First-principles data

Crystal & Functional & Shortest adsorbate-to-substrate C–Cu bond distance [angstrom] & Shortest adsorbate-to-substrate O–Cu bond distance [angstrom] & Shortest adsorbate-to-substrate N–Cu bond distance [angstrom] & Length of the longest C-C bond within the adsorbed species [angstrom] & C–O bond length in the adsorbate [angstrom] & Longest C-N bond length in the adsorbate [angstrom] \\
\hline
CH$_3$C(N)NC(CH$_2$)O on Cu(111) & rev-vdW-DF2 & 2.10 & 2.01 & 1.91 & 1.50 & 1.30 & 1.37 \\